Calculations on MoCl₅ on the fully Si–H terminated Si(110) surface (non-dissociative adsorption, θ = 0.80 nm⁻²) with r2SCAN+rVV10 (remark: the gap nearly closes, so it's sensitive to the cell and method) yield a change in nonlocal dispersion energy on adsorption of -0.34 eV, a ΔZPE of adsorption of 0.01 eV and a highest adsorbate harmonic frequency of 457 cm^-1.

Calculations on HfCp(NMe2)3 adsorbed on fluorinated rutile SnO2(110), with 4.7 terminal F and 4.7 bridging F per nm² (non-dissociative adsorption, θ = 0.78 nm⁻²) with r2SCAN+rVV10 (remark: the gap nearly closes, so it's sensitive to the cell and method; at best metastable, as a reacted form is lower in r2SCAN+rVV10) yield a change in nonlocal dispersion energy on adsorption of -0.60 eV.

With r2SCAN+rVV10, we obtain for InMe3 adsorbed on fluorinated rutile GeO2(110), with 5.6 terminal F and 5.6 bridging F per nm² (non-dissociative adsorption, θ = 0.93 nm⁻²) (remark: partly dissociated, with a bond stretched by over 18%; the gap nearly closes, so it's sensitive to the cell and method; at best metastable, as a reacted form is lower in r2SCAN+rVV10) a change in nonlocal dispersion energy on adsorption of -0.36 eV.

With r2SCAN+rVV10, we obtain for CoCp2 adsorbed on bare bixbyite In2O3(111) (non-dissociative adsorption, θ = 0.56 nm⁻²) (remark: a self-trapped state could be lower; the gap nearly closes, so it's sensitive to the cell and method) a change in nonlocal dispersion energy on adsorption of -0.42 eV.

With r2SCAN+rVV10, we obtain for F₂ adsorbed on the clean β-Si₃N₄(0001) surface (coverage 0.67 per nm², reacted: split into 2 × F (on Si), 1 F-F bond opened) (remark: the surface is metastable, as it has a lower form) a change in nonlocal dispersion energy on adsorption of -0.10 eV.